Calculated properties

PBEsol run on Σ13 (52-70)[0001] symmetric tilt grain boundary in hcp Ru (remark: the same calculation in r2SCAN missed its lab check) finished: grain boundary formation energy = 2.128 J m⁻²
r2SCAN-D4//PBE0-D3(BJ) run on gas-phase reaction [InCl2(OAc)]2 → 2 InCl2(OAc) (remark: not checked against measurements) finished: Δ_dissH(298 K) = 101.6 kJ mol⁻¹
r²SCAN run on m-hafnia, P_O center, O site type: 3 × Hf at mean 2.08 Å, spin polarization 1 μB at q = +6 and 0 μB at q = +5, metastable minimum used for q = +5 (remark: it has rearranged away from the named sites; one charge is never the lowest (negative U); an unsure charge correction; one vibration describes it poorly; such values missed their lab check) finished: ħΩ (charge +6, +6/+5 configuration coordinate) = 38 meV, dimensionless Huang–Rhys coupling constant S for the defect relaxing in charge state +5 from its charge +6 geometry = 69, ħΩ (charge +5, +6/+5 configuration coordinate) = 27 meV, emission linewidth at 0 K for electron capture by the +6 charge state = 0.43 eV
rev-vdW-DF2//r2SCAN+rVV10 run on Cu2O(100) with 5.6 bridging OH per nm² (a model of copper's native oxide), reaction [C2H3O2]* + HfCl4 → Cl* + [C2H3O2]HfCl3* at a full inhibitor layer of acetic acid (bound by AcOH + OH* → C2H3O2* + H2O; 5.6 per nm²), less one molecule per cell,, 1.43 nm² cell (remark: not checked against measurements) finished: reaction energy from the separated reactants to the adsorbed products = -0.89 eV
optB88-vdW//rev-vdW-DF2 run on the reaction C2H6* → 2 CH3* on Mo(110) (remark: the same calculation in rev-vdW-DF2 missed its lab check; only an estimate, as no saddle converged) finished: Ea from the adsorbed reactant = 1.35 eV, saddle-point energy with respect to the gaseous reactant = 1.06 eV
r2SCAN+rVV10 on rev-vdW-DF2 geometries run on one Pt atom on a substrate-free 1H-NbS2 single layer with an isolated S vacancy in the upper atomic plane of S (remark: not checked against measurements; from below, a trap on the path costs more to leave; noisy, as this method makes the sheet falsely magnetic) finished: top-to-bottom penetration barrier (Eb) from the as-landed adsorbed state = 2.45 eV, Ea for penetration of the sheet from below, from the landing site = 1.14 eV
HSE06 run on beta-silicon nitride (P63/m, #176), Hf_Si center, charge -1, spin 1/2, about Cs symmetry, nucleus: Si with 4 N at 1.65 to 1.75 Å, 3.06 Å from the atom with the most spin, mean of 2 alike (remark: the isotropic part lacks core polarization) finished: isotropic ²⁹Si hyperfine parameter A_iso = -63.8 MHz, ²⁹Si dipolar hyperfine coupling T (A∥ = a_iso + 2T) = -3.11 MHz
scalar-relativistic r2SCAN run on isolated system of one neutral chlorine atom and one neutral lanthanum atom, screened-to-unscreened ratio of the internuclear potential, for the lowest state found (remark: not checked against measurements; r2SCAN's free La atom has a configuration that isn't the lowest in CCSD(T)) finished: screening function at an interatomic distance of 1.6 Å = 0.00144, screening function at an interatomic distance of 1.8 Å = 0.000352, screening function at an interatomic distance of 2 Å = -0.000303, screening function at an interatomic distance of 2.2 Å = -0.000687
r²SCAN run on amorphous In-Ga-Zn oxide (In:Ga:Zn = 1:2:1), O atom (bonded to 2 In and 2 Ga; 3.13 Å from the defect) at an O vacancy holding one H (charge -1; as H on metal; the missing O was bonded to 2 In and 1 Ga; nearest metals Ga at 1.6 Å, In at 1.9 Å, In at 2.3 Å, In at 3.2 Å and Zn at 3.3 Å) (remark: not checked against measurements; a learned potential made the glass; metals trap two of the electrons, and in HSE06 such forms are almost never as stable as charge +1; without the cell's charged background, about 0.2 eV higher per unit of positive charge; with the core hole its sign may differ) finished: initial-state oxygen 1s core-electron binding energy minus its mean value in the film without defects = 0.60 eV, initial-state ΔBE(O 1s) vs. the same atom without the defect = -0.09 eV
r2SCAN+rVV10 run on initially bare anatase TiO2(101), after adsorbing 0.9 HF per nm², 1.16 nm² cell finished: ⟨q_Bader⟩, added H, CN_O = 1 = 0.63 e, d(H-O), mean for added H bonded to 1 O = 0.967 Å
r2SCAN+rVV10 run on beryllium- and titanium-codoped wurtzite GaN, with 16.7% and 16.7% of cation sites occupied, respectively, fully relaxed Ga32Be8Ti8N48 supercell, one special quasi-random structure finished: mean qB(Ga) = 1.66 e, mean qB(Be) = 1.73 e, mean qB(Ti) = 2.04 e, mean qB(N) = -1.73 e
PBEsol run on carbon at the coincidence-lattice interface between Ru(0001) and the N-terminated (000-1) face of wurtzite-structure AlN, 1 solute per 0.76 nm², 4:3 surface unit cell match, twist angle 30°, AlN strain 0.5% and 0.5% (remark: the same calculation in r2SCAN missed its lab check; an idealized interface, with no sites tried inside the AlN; includes a transfer of charge that parted faces wouldn't have) finished: ΔW_sep per solute atom (Rice-Wang), solute on the AlN fracture surface, negative for embrittlement = -3.07 eV
PBEsol ΔSCF on r2SCAN+rVV10 geometries run on silicon (100) surface in the 2×1 reconstruction with one fluorine atom bonded to each dimer atom, surface Si atom (bonded to 3 Si, and to C of the adsorbate; 1.5 Å below the adsorbate-free surface's top heavy atom) beside reacted InMe3 (split into C2H6FIn (with F from the slab, with no bond to the surface) and CH3 (on Si)), coverage = 0.85/nm2 (remark: its lab check passed, but had no case like this; other products may be lower) finished: Si 2p3/2 XPS peak position on a binding-energy scale zeroed at the adsorbate-free surface's vacuum level and calibrated with one measured line = 105.79 eV, XPS chemical shift of Si 2p3/2 from the substrate component = 0.15 eV
PBEsol ΔSCF on r2SCAN+rVV10 geometries run on a-SiO2 (4.1 OH/nm²), N atom (in C8H26N4Zr; bonded to 2 C and Zr; one of 2 alike) of reacted Zr(NMe2)4 (turned into C8H26N4Zr (with H2 from the slab, on O)), coverage = 0.69/nm2 (remark: not checked against measurements; one small patch, and a learned potential made the glass; the surface is metastable, as it has a lower form; other products may be lower) finished: N 1s core-level shift relative to N bonded to 2 C and Zr in gas-phase Zr(NMe2)4 = 0.47 eV
HSE06 run on single F-for-O substitution in an amorphous oxide with cation composition In:Ga:Zn = 1:4:1, O site, originally CN = 3 with r(O–Ga) = 1.81, 1.91 Å and r(O–In) = 2.12 Å, EC − EF = 0, w.r.t. ½F2 and ½O2 (remark: a learned potential made the glass; not checked against measurements; one site in one model) finished: defect formation energy, q = +1 = -0.89 eV, defect formation energy, q = -1 = 0.76 eV
harmonic transition-state theory on optB88-vdW//rev-vdW-DF2 run on reaction Al(CH3)2Cl2* + Rh(CO)2* → Rh(CH3)(CO)2* + Al(CH3)Cl2* on the Al/Rh-terminated RhAl(110) surface (remark: the same calculation in rev-vdW-DF2 missed its lab check on barriers; the saddle is only one stage's, and another may be higher; DFT didn't follow the whole path; the saddle is mainly another motion than the bond's breaking) finished: common logarithm of the rate constant of the forward reaction in s⁻¹ per site, at 200 °C and unit coverages = 2.3, common logarithm of the rate constant of the forward reaction in s⁻¹ per site, at 300 °C and unit coverages = 3.8, common logarithm of the rate constant of the forward reaction in s⁻¹ per site, at 400 °C and unit coverages = 4.8, 300 °C reverse rate constant per site at unit coverages, log10(k/s⁻¹) = 3.7